Relaxed structures from a DFT study of Si on As's site next to a vacancy of As in GaAs (F-43m)

They can include metastable forms, forms that only their symmetry keeps from distorting, and reference structures, such as a clean host or a free molecule. Many lattices were held, and may come from another functional. Learned potentials proposed many of the starting structures, and made any amorphous part.

A supercell with the defect (30 As, 32 Ga and 1 Si atoms), relaxed in r2SCAN:
63
Lattice="0 0 -11.3358 11.3362 0 0 0 -11.3362 0" pbc="T T T"
Ga 2.844 -8.532 -11.309
Ga 8.515 -8.511 -11.322
Ga 5.684 -5.689 -11.273
Ga 11.312 -5.618 -11.331
Ga 5.667 -0.011 -11.334
As 1.384 -9.916 -9.923
As 7.082 -9.918 -9.919
As 4.214 -7.088 -9.893
As 9.929 -7.071 -9.913
As 1.417 -4.262 -9.909
As 7.098 -4.232 -9.899
As 4.243 -1.421 -9.934
As 9.925 -1.424 -9.932
Ga 2.841 -11.31 -8.529
Ga 8.509 -11.326 -8.515
Ga 5.674 -8.483 -8.499
Ga 8.516 -5.663 -8.477
Ga 5.603 -2.852 -8.46
Ga 11.334 -2.839 -8.504
Ga 0 -8.437 -8.444
Ga 2.835 -5.64 -8.442
As 4.236 -9.889 -7.084
As 9.918 -9.901 -7.087
As 7.084 -7.069 -7.066
Si 4.241 -4.297 -7.09
As 9.935 -4.229 -7.05
As 1.391 -1.372 -7.099
As 7.062 -1.391 -7.118
As 1.363 -6.949 -6.969
Ga 3.02 -2.688 -5.888
Ga 5.676 -11.304 -5.686
Ga 11.312 -11.318 -5.66
Ga 2.788 -8.47 -5.681
Ga 8.523 -8.466 -5.678
Ga 5.659 -5.591 -5.694
Ga 8.483 -2.788 -5.699
Ga 0.064 -5.367 -5.403
As 1.416 -9.917 -4.253
As 4.309 -7.121 -4.281
As 7.121 -4.258 -4.255
As 9.944 -1.452 -4.263
As 7.123 -9.92 -4.247
As 9.934 -7.027 -4.243
As 4.246 -1.397 -4.236
Ga 0.082 -3.141 -3.179
Ga 11.316 -8.504 -2.867
Ga 5.697 -2.846 -2.875
Ga 5.683 -8.556 -2.809
Ga 8.477 -5.694 -2.799
Ga 2.794 -0.022 -2.822
Ga 8.53 -0.03 -2.832
Ga 3.124 -5.957 -2.555
As 1.363 -1.558 -1.564
As 9.938 -4.252 -1.481
As 4.231 -9.953 -1.411
As 9.931 -9.926 -1.421
As 1.376 -7.11 -1.385
As 7.066 -7.11 -1.387
As 4.287 -4.217 -1.38
As 7.085 -1.428 -1.423
Ga 0.007 -0.065 -0.064
Ga 2.781 -2.814 -0.008
Ga 8.521 -2.841 -0.025

A supercell with the defect (30 As, 32 Ga and 1 Si atoms), relaxed in HSE06:
63
Lattice="0 0 -11.3358 11.3362 0 0 0 -11.3362 0" pbc="T T T"
Ga 2.845 -8.534 -11.309
Ga 8.515 -8.51 -11.322
Ga 5.684 -5.686 -11.273
Ga 11.313 -5.622 -11.33
As 1.384 -9.916 -9.923
As 7.082 -9.917 -9.919
As 4.214 -7.088 -9.895
As 9.929 -7.072 -9.912
As 1.417 -4.261 -9.911
As 7.102 -4.233 -9.9
As 4.244 -1.42 -9.936
As 9.924 -1.42 -9.933
Ga 2.842 -11.31 -8.53
Ga 8.508 -11.326 -8.512
Ga 5.673 -8.484 -8.499
Ga 8.517 -5.664 -8.475
Ga 5.608 -2.854 -8.462
Ga 11.334 -2.837 -8.507
Ga 0.002 -8.437 -8.441
Ga 2.831 -5.644 -8.443
As 4.233 -9.887 -7.084
As 9.918 -9.901 -7.086
As 7.085 -7.07 -7.066
Si 4.244 -4.303 -7.092
As 9.936 -4.225 -7.051
As 1.388 -1.37 -7.102
As 7.059 -1.389 -7.116
As 1.358 -6.943 -6.96
Ga 3.025 -2.685 -5.896
Ga 5.674 -11.302 -5.683
Ga 11.312 -11.318 -5.66
Ga 2.787 -8.467 -5.68
Ga 8.524 -8.465 -5.675
Ga 5.664 -5.594 -5.69
Ga 8.482 -2.787 -5.701
Ga 0.059 -5.359 -5.395
As 1.417 -9.917 -4.253
As 4.31 -7.122 -4.28
As 7.123 -4.258 -4.254
As 9.946 -1.454 -4.264
As 7.124 -9.92 -4.245
As 9.934 -7.024 -4.24
As 4.245 -1.397 -4.235
Ga 0.08 -3.154 -3.187
Ga 11.318 -8.504 -2.869
Ga 5.699 -2.844 -2.876
Ga 5.683 -8.556 -2.809
Ga 8.476 -5.695 -2.795
Ga 2.79 -0.024 -2.821
Ga 8.533 -0.032 -2.833
Ga 3.125 -5.956 -2.554
As 1.357 -1.566 -1.57
As 9.94 -4.253 -1.48
As 4.229 -9.953 -1.413
As 9.931 -9.924 -1.423
As 1.377 -7.111 -1.385
As 7.063 -7.11 -1.386
As 4.288 -4.215 -1.381
As 7.086 -1.426 -1.424
Ga 0.008 -0.065 -0.066
Ga 2.781 -2.813 -0.009
Ga 8.523 -2.841 -0.026
Ga 5.668 -0.009 0.001

A supercell with the defect (30 As, 32 Ga and 1 Si atoms), relaxed in PBEsol:
63
Lattice="0 0 -11.3358 11.3362 0 0 0 -11.3362 0" pbc="T T T"
Ga 2.843 -8.534 -11.314
Ga 8.515 -8.509 -11.323
Ga 5.681 -5.689 -11.271
Ga 11.313 -5.613 -11.334
Ga 5.67 -0.008 -11.334
As 1.386 -9.918 -9.924
As 7.084 -9.917 -9.919
As 4.21 -7.091 -9.895
As 9.932 -7.07 -9.916
As 1.421 -4.261 -9.908
As 7.097 -4.233 -9.896
As 4.25 -1.424 -9.933
As 9.925 -1.424 -9.931
Ga 2.846 -11.313 -8.528
Ga 8.507 -11.328 -8.512
Ga 5.673 -8.484 -8.499
Ga 8.517 -5.667 -8.479
Ga 5.603 -2.853 -8.451
Ga 0.001 -2.837 -8.503
Ga -0.001 -8.442 -8.447
Ga 2.832 -5.648 -8.444
As 4.235 -9.887 -7.082
As 9.917 -9.902 -7.087
As 7.083 -7.068 -7.066
Si 4.236 -4.304 -7.091
As 9.937 -4.23 -7.053
As 1.391 -1.37 -7.099
As 7.059 -1.39 -7.113
As 1.355 -6.945 -6.969
Ga 2.996 -2.711 -5.875
Ga 5.669 -11.306 -5.68
Ga 11.312 -11.318 -5.66
Ga 2.787 -8.466 -5.683
Ga 8.522 -8.466 -5.679
Ga 5.662 -5.588 -5.693
Ga 8.489 -2.786 -5.698
Ga 0.071 -5.36 -5.406
As 1.418 -9.917 -4.254
As 4.316 -7.124 -4.286
As 7.125 -4.257 -4.257
As 9.952 -1.453 -4.256
As 7.124 -9.921 -4.244
As 9.935 -7.019 -4.25
As 4.235 -1.403 -4.237
Ga 0.097 -3.144 -3.185
Ga 11.318 -8.499 -2.873
Ga 5.699 -2.842 -2.879
Ga 5.682 -8.556 -2.807
Ga 8.477 -5.694 -2.797
Ga 2.79 -0.024 -2.82
Ga 8.535 -0.029 -2.828
Ga 3.134 -5.959 -2.55
As 1.357 -1.562 -1.566
As 9.94 -4.244 -1.487
As 4.23 -9.955 -1.412
As 9.936 -9.92 -1.422
As 1.374 -7.109 -1.385
As 7.064 -7.11 -1.385
As 4.294 -4.211 -1.376
As 7.087 -1.426 -1.424
Ga 0.006 -0.065 -0.063
Ga 2.783 -2.811 -0.007
Ga 8.52 -2.84 -0.024

A supercell with the defect (30 As, 32 Ga and 1 Si atoms), relaxed in RPBE:
63
Lattice="0 0 -11.3358 11.3362 0 0 0 -11.3362 0" pbc="T T T"
Ga 2.832 -8.523 -11.323
Ga 8.516 -8.507 -11.322
Ga 5.678 -5.683 -11.273
Ga 11.307 -5.6 -11.335
Ga 5.666 -0.004 -11.334
As 1.383 -9.92 -9.924
As 7.084 -9.917 -9.918
As 4.208 -7.09 -9.898
As 9.935 -7.067 -9.916
As 1.428 -4.261 -9.906
As 7.099 -4.231 -9.889
As 4.25 -1.426 -9.931
As 9.926 -1.427 -9.931
Ga 2.843 -11.32 -8.524
Ga 8.507 -11.33 -8.513
Ga 5.671 -8.485 -8.502
Ga 8.523 -5.669 -8.468
Ga 11.335 -2.843 -8.5
Ga 0.002 -8.434 -8.441
Ga 2.838 -5.65 -8.439
Ga 5.591 -2.858 -8.44
As 4.233 -9.889 -7.083
As 9.918 -9.902 -7.087
As 7.076 -7.067 -7.065
Si 4.226 -4.306 -7.079
As 1.388 -1.382 -7.088
As 7.061 -1.395 -7.111
As 1.354 -6.931 -6.955
As 9.955 -4.243 -7.033
Ga 2.945 -2.766 -5.829
Ga 5.665 -11.312 -5.679
Ga 11.308 -11.323 -5.655
Ga 2.784 -8.465 -5.687
Ga 8.525 -8.459 -5.681
Ga 5.66 -5.581 -5.693
Ga 8.499 -2.786 -5.697
Ga 0.132 -5.314 -5.362
As 1.419 -9.917 -4.254
As 4.309 -7.116 -4.292
As 9.952 -7.002 -4.263
As 7.133 -4.259 -4.256
As 7.129 -9.924 -4.243
As 9.971 -1.472 -4.241
As 4.225 -1.416 -4.24
Ga 0.157 -3.189 -3.231
Ga 11.311 -8.496 -2.883
Ga 5.699 -2.843 -2.885
Ga 5.679 -8.551 -2.811
Ga 8.489 -5.696 -2.794
Ga 2.791 -0.027 -2.819
Ga 8.541 -0.038 -2.826
Ga 3.096 -5.923 -2.587
As 1.353 -1.576 -1.581
As 9.957 -4.229 -1.505
As 4.225 -9.95 -1.413
As 9.937 -9.919 -1.423
As 1.358 -7.095 -1.397
As 7.065 -7.107 -1.386
As 4.286 -4.205 -1.385
As 7.08 -1.425 -1.425
Ga 0.006 -0.072 -0.071
Ga 2.78 -2.806 -0.009
Ga 8.521 -2.838 -0.031
